Computed values

When an O atom (bonded to 2 In and 1 Zn at 1.87 to 2.10 Å) in low-density amorphous structure of InGaZnO4 at 4.75 grams per cubic centimetre (melt-quench model no. 4, without defects) is calculated with r2SCAN (remark: such values missed their lab check; a learned potential made the glass), the C_Q (e²qQ/h) of ¹⁷O is 5.00 MHz and the quadrupolar asymmetry parameter ηQ is 0.17.
When the reaction O-SiMe2(NMe2)* + MeOH → O-SiMe2(OMe)* + HNMe2 (co-reactant's ligand exchange; following O-H* + SiMe2(NMe2)2 → O-SiMe2(NMe2)* + HNMe2; the grafted Si is bonded to one O of the surface) on α-cristobalite SiO2(101) with single silanols (one OH per surface Si) at 4.9 per nm² (surface cell area 1.63 nm²) is calculated with HSE06-D3(BJ)//r2SCAN+rVV10 (remark: not checked against measurements; includes a rearrangement after desorption; the by-product is still bonded), the E_des (product) is -0.70 eV.